Simulation summary

[HSE06] Rb2HgF5 (space group P4/mmm): calculated VBM–CBM gap = 0.0 eV
[MS1] GaInNAs (space group Pmn21), under biaxial strain of -1% in the (001) plane: calculated VBM–CBM gap = 0.0 eV
[PBEsol] NbMo4Pt2Al (space group P-4m2), lattice parameters set to NbMo4Pt2Cu values: calculated VBM–CBM gap = 0.0 eV
[HSE12s] 1T-SnSe2 (space group P-3m1): calculated VBM–CBM gap = 1.3 eV [experimental value: band gap 0.97 eV (trigonal)]
[LDA] CdHgZn2S4 (space group I-4): calculated VBM–CBM gap = 0.8 eV
[r2SCAN] Ta3VWCr (space group Imm2): calculated VBM–CBM gap = 0.0 eV
[evGW0@r2SCAN] SrGeSeO6 (space group P312), lattice parameters set to SrGeTeO6 values: calculated VBM–CBM gap = 5.0 eV
[PBEsol] MgTiAuCu (space group F-43m), on the lattice of MgTiAuAg: calculated VBM–CBM gap = 0.0 eV